- α-Al₂O₃ in R3̄c, (Ge_Al–Si_Al) defect complex, charge +1, spin 1/2, about C1 symmetry, nucleus: O with 3 Al at 1.85 to 2.00 Å and 1 Ge at 1.87 Å, 1.87 Å from the atom with the most spin: r2SCAN on HSE06 geometries (remark: this charge is never the stable one) N↑ − N↓ in the atom's Voronoi cell 0.082 electrons
- hexagonal GaN, (Fe_Ga–Beᵢ) defect complex, charge +1, spin 2, about Cs symmetry, nucleus: Fe with 4 N at 1.93 to 2.19 Å and 1 Be at 2.24 Å, part of the defect and with the most spin: HSE06 N↑ − N↓ in the atom's Voronoi cell 3.593 electrons, net s-electron spin within the atom's projector augmented-wave sphere 0.035 electrons, atomic p spin population ρ_p (PAW sphere) 0.060 electrons, atomic d spin population ρ_d (PAW sphere) 3.407 electrons
- zinc-blende GaAs in F-43m, Ga on As's site next to Ga on As's site, charge -1, spin 1/2, about C1 symmetry, nucleus: Ga with 3 As at 2.45 Å and 1 Ga at 2.55 Å, 2.55 Å from the atom with the most spin: r2SCAN on HSE06 geometries (remark: sensitive to the k-mesh) N↑ − N↓ in the atom's Voronoi cell 0.165 electrons
- zinc-blende InP in F-43m, O on P's site next to a vacancy of In, charge -1, spin 1/2, about Cs symmetry, nucleus: In with 4 P at 2.53 to 2.60 Å, 6.36 Å from the atom with the most spin, mean of 2 alike: r2SCAN on HSE06 geometries N↑ − N↓ in the atom's Voronoi cell 0.008 electrons